Formula & Space group & System & Theory & Remark & Result \\
\hline
bare diamond(100), with symmetric dimers (2×1) & - & N atom (in C8H23HfN4; bonded to 2 C and Hf; N-C 1.45 Å, N-Hf 2.03 Å) of reacted Hf(NMe2)4 (split into C8H23HfN4 (on C) and H (on C)), coverage 0.99 × 10¹⁴ cm⁻² & r²SCAN ΔSCF on r²SCAN+rVV10 geometries & its lab check passed, but had no case like this; other products may be lower & N 1s BE (vs. E_vac of the adsorbate-free surface, one-point calibration to experiment) 403.35 eV \\
amorphous La2Si2O7 & - & one H2O molecule, at one cell's bottleneck, in a ring of 3 La, 1 Si and 4 O atoms, centred 1.66 Å from the nearest atom of the undisturbed glass, closest contact H to O 1.40 Å & PBE0-D3(BJ) on r²SCAN+rVV10 geometries & not checked against measurements; a learned potential made the glass; bonds of the glass change; for the intact gas, which may also react with the glass & ETS − E_gas for permeation (TS: highest point of the easiest path through the glass, gas: free-gas reference state) 0.79 eV \\
Al(CH3)2Cl + SiH(CH3)3 → AlH(CH3)Cl + Si(CH3)4 (gas-phase ligand exchange) & - & - & CCSD(T)//ωB97X-D3(BJ) & not checked against measurements & reaction enthalpy ΔHr (298 K) 1.8 kJ/mol \\
gaseous Si(N(CH3)2)3(NHNH2) & - & - & ωB97X-D3(BJ) & - & molecular dipole moment 1.32 D \\
wurtzite AlN & P63mc & K on Al's site, charge -1, spin 1/2, about Cs symmetry, nucleus: Al with 4 N at 1.88 to 1.91 Å, 3.19 Å from the atom with the most spin & hybrid DFT (HSE06) & - & ²⁷Al CQ 2.53 MHz; asymmetry parameter η 0.40; Voronoi atomic spin population ρ -0.001 electrons \\
hydroxylated m-HfO2(001) with 7.6 bridging OH/nm² & - & band of the Hf-Cl stretch of Cl bonded to Hf (one mode per cell) at the reacting site after the step O-H* + O-HfCl3* → (O)2HfCl2* + HCl (earlier: HfCl4 binds at O-H and loses Cl as HCl; one surface proton had also moved), in-plane cell area of 1.1 nm² & r²SCAN+rVV10 & such values missed their lab check in r2SCAN+rVV10; the product may have lower forms; less sure, as it couples to atoms that were held & harm. freq. 369 cm^-1; harmonic wavenumber ν̃ of the deuterated analogue (D instead of H) 366 cm^-1 \\
t-Hf0.5Zr0.5O2:Tm (P42/nmc) with 12.5% Tm on the cation sublattice and 3.12% charge-compensating V_O on the O sublattice & - & fully relaxed, single Hf14Zr14Tm4O62 SQS & r²SCAN+rVV10 & not checked against measurements & smallest of the three pseudocubic lattice parameters 5.102 angstrom; intermediate pseudo-cubic cell parameter 5.104 angstrom; pseudocubic long-axis length 5.137 angstrom \\
unsupported (201) nanosheet comprising 12 cationic layers of antipolar Pbca-ZrO2 & - & bare slab, Miller indices for a 10.1 × 5.3 × 5.1 Å cell & r²SCAN+rVV10 & the same calculation in HSE06 missed its lab check; the k-mesh can miss a band edge & ionization energy from the bulk VBM averaged over both surfaces 6.31 eV \\
initially clean Al(111) with 3.6 O atoms added per nm² & - & recoil ejection of O from the surface, 9.299 eV primary knock-on atom O in the topmost position, 3 O–Al bonds to the slab, directed along the normal toward vacuum, 0.83 nm² cell, 0 K, one simulation & r²SCAN molecular dynamics & - & attractive force drawing O back to the surface after 5.19 fs 4.04 eV/Å; attractive force drawing O back to the surface after 11.05 fs 5.12 eV/Å; attractive force drawing O back to the surface after 17.09 fs 4.56 eV/Å; attractive force drawing O back to the surface after 26.59 fs 1.72 eV/Å; attractive force drawing O back to the surface after 38.77 fs 1.06 eV/Å; attractive force drawing O back to the surface after 51.27 fs 0.75 eV/Å \\
bare Si(111)-(2×2) surface with adatoms & - & reaction Si3H8(g) → Si3H7* + H* (dissociative adsorption; Si3H7 goes to the Si rest atom and H to the Si adatom) at an adatom and the nearest rest atom (bare Si and bare Si), A = 1.54 nm² per surface cell & RPBE//r²SCAN+rVV10 & r2SCAN+rVV10 missed its lab check on barriers; a lower path may exist & Ea from the adsorbed state 0.77 eV; transition-state energy relative to the separated reactants 1.02 eV; reverse activation energy 2.20 eV; energetic span δE, max(Ej − Ei) with state j after state i 1.02 eV \\
a-In-Zn-O (cation ratio In:Zn = 1:1) & - & Zn atom (bonded to 4 O at 1.88 to 2.11 Å), defect-free quenched configuration #7 & DFT (r2SCAN) & such values missed their lab check; a learned potential made the glass & ⁶⁷Zn quadrupole coupling C_Q (eQV_zz/h) -26.3 MHz; electric field gradient asymmetry parameter 0.89 \\
gaseous NbF4(OiPr)⁻ & - & doublet, anion of: tetrafluoro(isopropoxo)niobium & ωB97X-D3(BJ) & - & maximum Hirshfeld atomic spin population for F 0.06; integrated Hirshfeld spin density on the isopropoxy group 0.06 \\
gaseous TiF4(C2H4) & - & name: (ethylene)tetrafluorotitanium & CCSD(T)//ωB97X-D3(BJ) & not checked against measurements & IP_vert 11.41 eV; adiabatic ionisation potential (AIP) for forming the cation as weakly bound fragments 10.26 eV; vertical electron affinity 0.59 eV; AEA to a weakly bound anionic complex of fragments 1.66 eV \\
amorphous In-Zn oxide (In:Zn = 1:2) & - & Zn atom (bonded to 4 O at 1.89 to 2.03 Å) (the higher in coupling of 2 such), defect-free, quenched sample 7 & HSE06 on r²SCAN geometries & such values missed their lab check; a learned potential made the glass; the sign means little, as η is near 1 & ⁶⁷Zn quadrupole coupling C_Q (eQV_zz/h) -17.2 MHz \\
LaCl3 (10-10) surface & - & reaction La(OH)2* + Cl* + H2O(g) → La(OH)3* + HCl(g) at a top La atom (originally bonded to 8 Cl), surface area of 1.96 nm² per cell & rev-vdW-DF2//r²SCAN+rVV10 & not checked against measurements & ΔE_uptake of the ligand 0.55 eV \\
the aqueous cleavage of the Si-Si bond of Si(OH)3-SiH2SiH3 (a cluster model of silicon) by OH⁻ & - & 3 further explicit waters, etchant at 1 mol/L, associative path & ωB97M-V/SMD//B3LYP-D4 & this method missed its lab check & G_rel of the product complex (25 °C, reference: infinitely separated reactants) -116.9 kJ/mol \\
O_i near the a-ZrO2/a-Al2O3 interface & - & 5.3 Å into amorphous ZrO2 from interface 1, bonded to 1 O + 2 Zr at charge +2 and to 3 Zr at charge -2 & TASK & one site in one model; shallow levels aren't counted; the defect moves or rebonds away from this site; its depth differs with its charge & stable charge state at the VBM of amorphous ZrO2 2 e; q at EF = E_CBM of amorphous ZrO2 -2 e \\
In_Hf point defect close to the interface of amorphous HfO2 on amorphous InGaZn4O7 & - & distance to interface 2 = 1.1 Å, in a-HfO2, O coordination number 6 & hybrid DFT (HSE06) & one site in one model; a metastable level; not converged with the cell's size; this method missed its lab check; includes rebonding & E − EV of amorphous InGaZn4O7 for the vertical 0 → -1 transition 2.70 eV; E_rel (q: 0 → -1, after the vertical transition) 1.55 eV; ΔQ (0/-1) 20.7 amu^½ Å \\
InAl7N8 & Cm, No. 8 & strontium-on-aluminum substitution, ordered alloy, Wyckoff position 2a, coordinated by 4 N at an average distance of 1.91 Å & DD-RSH-CAM & a charge may not be stable; this method missed its lab check & (+2/+1) double donor level above the valence band 0.54 eV; (+2/+1) double donor level below the conduction band 4.68 eV; (+1/0) donor level above the valence band 1.11 eV; (+1/0) donor level below the conduction band 4.11 eV; (0/-1) acceptor level above the valence band 1.69 eV; (0/-1) acceptor level below the conduction band 3.52 eV \\
clean W(110) surface & - & C atom (bonded to H, 2 C and Ru; C-C 1.44 to 1.47 Å, C-Ru 2.24 Å) of intact adsorbed (benzene)(1,3-cyclohexadiene)ruthenium, coverage 0.88 × 10¹⁴ cm⁻² & r²SCAN ΔSCF on r²SCAN+rVV10 geometries & not checked against measurements; partly dissociated, with a bond stretched by over 18% & core-level C 1s binding-energy shift (relative to C bonded to H, 2 C and Ru in gaseous Ru(C6H6)(chd), 1.42, 1.43 and 2.13 Å from its heavy neighbours, after adding the adsorbate-free surface's work function) -0.44 eV; initial-state part of the C 1s shift (relative to C bonded to H, 2 C and Ru in gaseous Ru(C6H6)(chd), 1.42, 1.43 and 2.13 Å from its heavy neighbours, after adding the adsorbate-free surface's work function) 1.88 eV; final-state (screening) part of the C 1s shift (relative to C bonded to H, 2 C and Ru in gaseous Ru(C6H6)(chd), 1.42, 1.43 and 2.13 Å from its heavy neighbours, after adding the adsorbate-free surface's work function) -2.32 eV \\
moly disilicide (MoSi2) & I4/mmm, No. 139 & brittle cleavage along a (001) sheet of C solutes occupying Si lattice sites, C11b structure, 2.44 C per nm² or 1 per 4 primitive cells of the plane, charge-neutral cell, cleaved between atomic planes 1.33 Å apart, Si-terminated on both sides & r²SCAN+rVV10 on r²SCAN geometries & not checked against measurements & relaxed ΔW_sep per C atom (bulk-to-surface E_seg, negative if embrittling) -2.31 eV; relative shift of the relaxed separation work from the pure-crystal value -16.5 %; relaxed cleavage energy (sum over both faces) 4.57 J/m² \\
amorphous mixed oxide of indium, gallium and zinc in the atomic proportions 1:1:2 & - & random O atom, no defects & r²SCAN with a full core hole & such values missed their lab check; a learned potential made the glass & arithmetic mean of the oxygen K-edge onsets of 64 sites (defined at 0.25 Mb, 1 eV spectral broadening, energy axis calibrated with the measured ZnO peak) 532.07 eV; lowest O K-edge XAS onset energy among 64 sites (at a cross section of 0.25 Mb, broadened by 1 eV, aligned to the experimental ZnO peak) 530.75 eV; highest O K-edge XAS onset energy among 64 sites (at a cross section of 0.25 Mb, broadened by 1 eV, aligned to the experimental ZnO peak) 533.10 eV; standard deviation (1σ) of the O K-edge absorption onset over 64 sites 0.48 eV; O K-edge absorption onset averaged over the 5 sites bonded to 2 Ga and 1 Zn (0.25 Mb threshold, 1 eV broadening, calibrated to the measured ZnO peak) 532.61 eV \\
hafnium zirconate (HfZrO4) & Pc, No. 7 & complex formed by a lanthanum-on-zirconium substitution and a silicon-on-hafnium substitution, polar orthorhombic phase, alternating Hf/Zr (001) layers, charge state -1 & DFT (r2SCAN) & such values missed their lab check, which had only other elements & initial-state chemical shift of the zirconium 3d binding energy for one atom 3.9 Å from the centre of the defect, referenced to the perfect lattice 0.09 eV; initial-state chemical shift of the hafnium 4f binding energy for one atom 4.6 Å from the centre of the defect, referenced to the perfect lattice -0.35 eV; initial-state chemical shift of the zirconium 3d binding energy for one atom 4.9 Å from the centre of the defect, referenced to the perfect lattice -0.38 eV \\
a 2-atom Mo cluster on bare monoclinic WO3(001) & - & lowest flat-lying form & r²SCAN+rVV10 & may include a change of the surface itself & minimum Mo-Mo interatomic distance in the cluster 2.29 angstrom; distance to the nearest surface O atom 1.97 angstrom; cluster charge by Bader (QTAIM) partitioning 2.39 e; cluster net spin magnetic moment from Hirshfeld analysis 0.8 μB; cluster–substrate binding energy excluding the relaxation of the detached cluster (positive = bound) 6.16 eV \\
gas-phase insertion MoHCp(CO)3 + SiCl2 → Mo(SiHCl2)Cp(CO)3 & - & - & ωB97X-D3(BJ) & - & Δ‡S at 298 K and 1 bar (singlet PES, referenced to separated reactants) -183.0 J/(mol K); vibrational zero-point component of Δ‡H on the singlet PES referenced to the separated reactants 5.5 kJ/mol \\
one Bi atom on suspended single-layer 1H-WS2 with one O substituting for S on the upper side & - & as-landed position, atom supplied from below & r²SCAN+rVV10 & - & net Bader charge of Bi 0.10 e; Hirshfeld spin moment of Bi 2.70 μB; N↑ − N↓ 3 μB; shortest Bi–S interatomic distance 3.61 angstrom \\
V_O + 2H defect close to the orthorhombic Hf0.5Zr0.5O2(100)/amorphous SiO2 interface & - & d_int = 1.9 Å (in a-SiO2, from interface #1) & hybrid DFT (HSE06) & one site in one model & total spin moment in charge state +1 1 μB; highest Hirshfeld atomic spin density, on Zr, q = +1 0.69 μB \\
bare β-Mo2N(001) & - & ordered monolayer of the carboxylic acid C5H10O2 (R-COOH → RCOO* + ½ H2, R = butyl), 3.69 molecules per nm², 2 per cell & optB88-vdW on rev-vdW-DF2 geometries & this kind of calculation missed its lab check; r2SCAN+rVV10's magnetism here may be an artefact; such changes were mostly too negative; noisy by about 0.05 eV & WF shift vs. uncoated substrate -1.00 eV \\
(0001)-oriented wurtzite Al0.67Sc0.33N between short-circuited titanium-terminated TiN(111) electrodes & - & 8 cation planes thick, ordered alloy with zigzag chains of the rarer cation, rock-salt TiN strained to fit the film, abrupt single-domain model, with Sc in place of all the outermost cations at its top interface, polarized toward the top interface & RPBE on r²SCAN+rVV10 geometries & the same calculation in HSE06 missed its lab check; the electrode is strained by up to 5.6% & electron Schottky barrier height with polarization pointing away from the interface 0.48 eV; EC − EF at the interface that the polarisation points towards 1.30 eV; Schottky barrier for holes ΦBp (P away from the contact) 2.48 eV; hole barrier Φh at the interface with positive bound polarization charge 1.66 eV \\
one fluorine atom on suspended defect-free graphene & - & - & rev-vdW-DF2 on r²SCAN+rVV10 geometries & r2SCAN+rVV10 missed the one such barrier measured; bonds of the sheet break open; the atom probably desorbs more easily than it passes; partly strain, at r2SCAN+rVV10's lattice constant & penetration barrier through the sheet from the landing site 9.09 eV \\
magnesia (MgO) & Fm-3m, No. 225 & complex formed by a boron-on-magnesium substitution and a lithium-on-magnesium substitution, charge +1, spin 1/2, about Cs symmetry, nucleus: O with 5 Mg at 2.13 to 2.20 Å, with the most spin & r²SCAN on HSE06 geometries & HSE06, which gave the structure, may spread the hole too far; in a test radical the isotropic part was over 25% off the all-electron value & ¹⁷O hyperfine coupling (Axx + Ayy + Azz)/3 -64.9 MHz; A_dip(¹⁷O) (A∥ = A_iso + 2A_dip) -82.5 MHz \\
4H-carborundum & - & complex formed by a sulfur-on-carbon substitution and a silicon antisite on the carbon site, 4H polytype, charge +2, C1 symmetry, local vibrational mode: the 3rd highest of 3, mainly a stretch of Si-Si, in a phonon gap & HSE06 at r²SCAN's lattice & its lab check passed, but had no case like this & harm. freq. 651 cm^-1 \\